Cl4 K2 Te1 (space group I4/mmm, no. 139); r2SCAN meta-GGA; mass density: 2.639 g cm⁻³; nearest-neighbor distance averaged over all atoms: 2.805 Å; a-axis lattice constant: 7.335 Å; cell length c: 8.133 Å; avg. 1NN shell distance (Cl site): 2.609 Å
Ag1 Au1 Sn8 (space group C222, no. 21); r2SCAN meta-GGA; mass density: 8.127 g cm⁻³; nearest-neighbor distance averaged over all atoms: 2.897 Å; a-axis lattice constant: 6.478 Å; unit-cell parameter b: 12.15 Å; cell length c: 6.512 Å; mean interatomic distance between gold and its 8 nearest neighbouring atoms: 2.896 Å
Al1 Ga1 In2 N4 (space group P3m1, no. 156); r2SCAN meta-GGA; mass density: 6.002 g cm⁻³; nearest-neighbor distance averaged over all atoms: 1.994 Å; a-axis lattice constant: 3.340 Å; cell length c: 10.95 Å; mean distance between the indium site and the 4 closest atoms: 2.118 Å
Ge4 W3 (space group I4/mmm, no. 139); DFT (PBEsol); mass density: 13.35 g cm⁻³; nearest-neighbor distance averaged over all atoms: 2.639 Å; a-axis lattice constant: 3.264 Å; cell length c: 19.66 Å; avg. 1NN shell distance (Ge site): 2.808 Å
Br1 Cl5 Cs2 Pb2 (space group Cm, no. 8); HSE06 hybrid DFT; mass density: 4.331 g cm⁻³; nearest-neighbor distance averaged over all atoms: 3.027 Å; a-axis lattice constant: 14.93 Å; unit-cell parameter b: 4.407 Å; cell length c: 10.93 Å; lattice parameter β (conventional cell): 90.39 °
Cu1 Nb2 Sn1 (space group P4/mmm, no. 123); r2SCAN meta-GGA; mass density: 8.915 g cm⁻³; nearest-neighbor distance averaged over all atoms: 2.793 Å; a-axis lattice constant: 3.951 Å; cell length c: 4.393 Å; mean distance between the niobium site and the 12 closest atoms: 2.901 Å
C1 Si3 Ta8 (space group P3̄m1, no. 164); r2SCAN meta-GGA; mass density: 12.82 g cm⁻³; nearest-neighbor distance averaged over all atoms: 2.372 Å; a-axis lattice constant: 6.688 Å; cell length c: 5.163 Å; mean interatomic distance between carbon and its 6 nearest neighbouring atoms: 2.295 Å; mean interatomic distance between silicon and its 6 nearest neighbouring atoms: 2.478 Å
Ba4Te3O (space group Pm-3m); r2SCAN meta-GGA; mass density: 4.930 g cm⁻³; nearest-neighbor distance averaged over all atoms: 3.418 Å; a-axis lattice constant: 6.835 Å; mean distance between the oxygen site and the 6 closest atoms: 3.418 Å
Ag1 Mg1 Na1 S4 Sn1 (space group I4̄, no. 82); HSE06 hybrid DFT; mass density: 3.325 g cm⁻³; nearest-neighbor distance averaged over all atoms: 2.473 Å; a-axis lattice constant: 5.989 Å; cell length c: 11.20 Å; mean interatomic distance between silver and its 4 nearest neighbouring atoms: 2.628 Å; mean interatomic distance between sodium and its 4 nearest neighbouring atoms: 2.696 Å
SrCu2Al9 (space group P6/mmm); r2SCAN meta-GGA; mass density: 3.494 g cm⁻³; nearest-neighbor distance averaged over all atoms: 2.558 Å; a-axis lattice constant: 8.010 Å; cell length c: 3.914 Å; mean distance between the copper site and the 9 closest atoms: 2.507 Å
Mg2 N2 O1 S1 Sc2 (space group I4/mmm, no. 139); r2SCAN meta-GGA; mass density: 3.605 g cm⁻³; nearest-neighbor distance averaged over all atoms: 2.244 Å; a-axis lattice constant: 4.597 Å; cell length c: 9.356 Å; mean interatomic distance between oxygen and its 6 nearest neighbouring atoms: 2.248 Å; mean interatomic distance between sulfur and its 6 nearest neighbouring atoms: 2.376 Å
F7 K1 Lu1 Y1 (space group Amm2, no. 38); r2SCAN meta-GGA; mass density: 4.391 g cm⁻³; nearest-neighbor distance averaged over all atoms: 2.257 Å; a-axis lattice constant: 4.287 Å; unit-cell parameter b: 6.936 Å; cell length c: 11.09 Å; mean interatomic distance between yttrium and its 7 nearest neighbouring atoms: 2.213 Å